First-principles data

Ru2Si, (010) film, about 8 Å thick, with Co for the outermost Ru / HSE06 (remark: doubtful) / work function 4.33 eV
tetragonal Hf4Fe [I4/m, No. 87], (100) surface, 3.8 Å thick film / r2SCAN+rVV10 (remark: doubtful: it includes the strain energy of another functional's geometry) / surface energy 2.29 J/m2